Calculated properties

## rhombohedral PtAl2SnO6 (R3, No. 146)
r2SCAN meta-GGA results
density: 7.413 g/cm³
mean distance to the nearest neighbour: 1.928 Å
lattice constant a: 5.139 Å
lattice constant c: 13.63 Å
mean distance from the Al site to its 6 nearest neighbours: 1.963 Å

## cubic Mo3Cd (Pm-3n, No. 223)
HSE06 hybrid DFT results
calculated band gap: 0.00 eV